Computed values

Task: estimate the RPBE result for an adsorbed Zn monomer at a type-B step (triangular microfacet) on Ti(0001).
Answer: energy at the lower step edge relative to the terrace -0.314 eV

Q: What does HSE06 ΔSCF on r²SCAN+rVV10 geometries give for a C atom (bonded to 2 H and 2 C; one of 2 alike) of intact adsorbed BuSH on monoclinic HfO2(-111) fluorinated to 18.3 F atoms/nm² (surface coverage 0.76 nm⁻²) (remark: not checked against measurements; the surface is metastable, as it has a lower form; a bond of the surface opens)?
A: The core-level C 1s binding-energy shift (relative to C bonded to 2 H and 2 C in gaseous BuSH, the lower in binding energy of 2 such) is -0.01 eV.

Task: estimate the RPBE//rev-vdW-DF2 result for the reaction Co(CO)3(NO)* → Co(CO)2(NO)* + CO* on Al/Co-terminated CoAl(110) precovered with 17.6 Co per nm² (0.91 nm² cell) (remark: may include the slab's own magnetism; it may split as it lands; only an estimate, as no saddle converged; further bonds break past the saddle).
Answer: transition-state energy relative to the adsorbed reactant 0.54 eV

Task: estimate the LAK on r²SCAN geometries result for a Ga atom (bonded to 4 O; 2.87 Å from the defect) at interstitial H (charge -1; as H on metal; nearest metals In at 1.9 Å, In at 2.0 Å, Zn at 2.7 Å, Ga at 2.9 Å and In at 3.4 Å) in amorphous phase of In-Ga-Zn-O with 3:1:1 cation stoichiometry (remark: such values missed their lab check; a learned potential made the glass; usually not the lowest form at this charge).
Answer: ⁷¹Ga quadrupolar coupling constant C_Q -19.6 MHz